Calculated properties

Zr2VIn intermetallic in P4/mmm, in the unit cell of Zr2TaIn by DFT (LDA) -> calculated band-gap energy 0.0 eV
calcium magnesium hydride CaMg2H6 in P4/mmm by DFT-PBEsol -> static dielectric constant ε_0 13
silver thallium selenide AgTlSe2 in R-3m, +1.2% (11-20) biaxial strain by DFT-PBEsol -> strain component in the direction normal to (11-20) -1.268 %
CoPS in Pmn21 by PBEsol+DMFT -> calculated band-gap energy 0.3 eV; vs experiment: CoPS (pyrite-type derivative, tetragonal): band gap = 0.4 eV (298 K)
cesium rubidium silver phosphide Cs3RbAg2P2 in Pm by DFT-PBEsol (remark: without LO-TO splitting) -> highest optical phonon frequency at Γ 291 1/cm
MgYIr2Ga2 intermetallic in P-3m1, +2% (0001) biaxial strain by MACE-MPA-0 (machine-learned potential) -> wavenumber of the lowest-lying optical phonon at the Brillouin zone centre (negative if imaginary) 55.69 1/cm
CoNiPd intermetallic in Imm2 by DFT-PBEsol -> wavenumber of the lowest-lying optical phonon at the Brillouin zone centre (negative if imaginary) 155.5 1/cm
CaLa2Zn intermetallic in P4/mmm by DFT-PBEsol -> elastic stiffness coefficient c33 26.20 GPa, elastic stiffness coefficient c44 24.70 GPa, ħω_p (directional average) 3.000 eV, in-plane Drude plasma frequency 2.928 eV, free-carrier plasma energy in the c direction 3.139 eV, ρ × λ (directional average) 19.43 10⁻¹⁶ Ω m²
MoRh6Al intermetallic in P4/mmm by DFT-HSE06 -> E_form -0.5 eV per atom
rutile GeO2, uniaxial strain ε = +0.8% along [001] by DFT-r2SCAN -> a-axis lattice constant 4.402 angstrom, c 2.901 angstrom, volumetric mass density 6.180 g cm⁻³, ⟨d_NN⟩ 1.889 angstrom, shortest Ge nearest-neighbour distance 1.889 angstrom, longest Ge bond length in the first coordination shell 1.904 angstrom; vs experiment: unstrained GeO2 (rutile structure, P42/mnm): density = 6.279 g/cm³ (298 K); unstrained GeO2 (rutile, P42/mnm): a = 4.39, c = 2.86 Å
Ag3Ga in Pm-3m by vdW-DF3-opt1 -> electronic density of states near the Fermi level (within about 0.2 eV) 0.318 states/eV per atom, mean Fermi velocity ⟨v_F⟩ 11.23 10⁵ m/s
iridium aluminum germanide Ir5Al4Ge in P4/mmm, uniaxial strain ε = +2% along [110] by DFT-PBEsol (remark: doubtful: the k-mesh, or the interpolation on it, may be too coarse) -> c 15.56 angstrom, avg. transverse strain ε_T -0.703 %